Mo(110), with half a layer of O in threefold hollows (2×1), surface O atom (bonded to 3 Mo, and to Al of the adsorbate; 0.2 Å above the adsorbate-free surface's top heavy atom; one of 2 alike) beside reacted AlMe3 (split into C2H6Al (on O) and CH3 (on Mo)), coverage 0.89 per nm² by RPBE ΔSCF on r2SCAN+rVV10 geometries (remark: its lab check passed, but had no case like this; other products may be lower) → O 1s BE (vs. E_F, one-point calibration to experiment) 530.78 eV